Simulation summary

Task: estimate the RPBE result for NdNi2Sn2 [No. 129] (remark: +1.03 eV and +0.94 eV on other faces).
Answer: difference in adsorption energy (H minus CO) calculated with the RPBE functional 1.14 eV

Task: estimate the r²SCAN result for the (1 0 0) surface plane of Hg3BeTe4 [No. 215].
Answer: ionization potential (IP) 5.21 eV

Q: What does r2SCAN+rVV10 give for the (0 1 0) surface plane of Dy2AsS [No. 59]?
A: The surface energy per unit area is 0.90 J/m².

Q: What does r²SCAN give for a neutral sulfur monovacancy (VS) in Ag2MgSiS4 [No. 121]?
A: The net magnetic moment of the vacancy supercell relative to the pristine supercell is 0.00 μ_B.

Q: What does HSE06+D3 give for RbInTe [Pnma]?
A: The E_f is -0.67 eV/atom.

Task: estimate the r2SCAN+rVV10 result for TlBiS2 [R-3m].
Answer: E_f -0.50 eV/atom

Task: estimate the r²SCAN result for CaHf(BO3)2 [No. 148].
Answer: E_f -3.20 eV/atom

Task: estimate the r²SCAN result for Na3Ca2SbS6 [No. 12].
Answer: mass per unit volume 2.86 g/cm3, formation energy ΔEcp relative to the most competing phases 18 meV per atom and cohesive energy Ec 3.73 eV/atom

Task: estimate the r2SCAN+rVV10 result for the (110) surface of Ca3ZnO4 [P4/mmm] (remark: about 0.4 eV less on a face of like energy; the crystal distorts in a learned potential).
Answer: semilocal EA 1.33 eV and semilocal ionization energy 4.34 eV

Task: estimate the r²SCAN result for the (2 1 0) surface plane of α-Zr5Si4.
Answer: surface energy per unit area 2.07 J/m²

Q: What does r²SCAN give for ErPaO4 [P4/mmm]?
A: The mass per unit volume is 10.12 g/cm3 and the formation energy ΔEcp relative to the most competing phases is -150 meV per atom.

Q: What does HSE06 give for K2Nb3F9 [No. 2]?
A: The theoretical smallest direct band-gap energy Eg,dir is 2.25 eV.

Task: estimate the r²SCAN result for Li3Cr2VO6 [No. 12].
Answer: modulus of rigidity 86 GPa and tensile modulus 213 GPa

Task: estimate the r²SCAN result for CuSi23O48 [No. 1] (remark: the magnetic order is undecided).
Answer: net magnetization 0.04 μB per atom

Q: What does HSE06 give for K2Hf(BO3)2 [No. 166]?
A: The net magnetization is 0.00 μB per atom.

Task: estimate the r²SCAN result for the (01-11) surface of TiIrZn [P-3m1].
Answer: surface energy per unit area 1.99 J/m²